DFT results

| Crystal | Space group | Case | Functional | Remark | Result |
|---|---|---|---|---|---|
| β-silicon nitride | - | O–C defect pair (O(N)–C(N)), most stable configuration of each charge state | DFT-HSE06 | the pair may not be bound; not checked against measurements | change in formation energy at a hydrostatic volume change of -1.5% (charge +2, Fermi level at the valence band top) 11 meV; change in formation energy at a hydrostatic volume change of +1.5% (charge +2, Fermi level at the valence band top) -19 meV; change in formation energy at -2% biaxial strain in the (001) plane (charge +2, Fermi level at the valence band top) 327 meV; change in formation energy at +2% biaxial strain in the (001) plane (charge +2, Fermi level at the valence band top) -444 meV; change in formation energy at -1% strain under uniaxial stress along [100] in the most favourable orientation (charge +2, Fermi level at the valence band top) 56 meV; change in formation energy at +1% strain under uniaxial stress along [100] in the most favourable orientation (charge +2, Fermi level at the valence band top) -57 meV |
| bixbyite indium(III) oxide | Ia-3 | O–H defect pair (O(i)–H(i)), most stable configuration of each charge state | DFT-HSE06 | the pair may not be bound; the supercell may bias an open shell's anisotropy; not checked against measurements | change in formation energy at a hydrostatic volume change of -1.5% (charge +2, Fermi level at the valence band top) 228 meV; change in formation energy at a hydrostatic volume change of +1.5% (charge +2, Fermi level at the valence band top) -224 meV; change in formation energy at -2% biaxial strain in the (001) plane in the most favourable orientation (charge +2, Fermi level at the valence band top) 341 meV; change in formation energy at +2% biaxial strain in the (001) plane in the most favourable orientation (charge +2, Fermi level at the valence band top) -320 meV; change in formation energy at -1% strain under uniaxial stress along [110] in the most favourable orientation (charge +2, Fermi level at the valence band top) 25 meV; change in formation energy at +1% strain under uniaxial stress along [110] in the most favourable orientation (charge +2, Fermi level at the valence band top) -93 meV |